Formula	Case	Method	Remark	Result
gaseous Cr(acac)3⁺	triplet, cation of: tris(acetylacetonato)chromium	ωB97X-D3(BJ)	a ground state's spin is unsure	minimum Cr–O distance between central atom and ligand 1.905 Å; longest center-to-ligand Cr–O distance 2.061 Å; smallest ∠(O–Cr–O) 86 deg; largest O–Cr–O bond angle 177 deg
gaseous CrO(OH)⁻	quintet, anion of: hydroxooxochromium	ωB97X-D3(BJ)	-	minimum Cr–O distance between central atom and ligand 1.659 Å; longest center-to-ligand Cr–O distance 1.905 Å; angle O-Cr-O 137 deg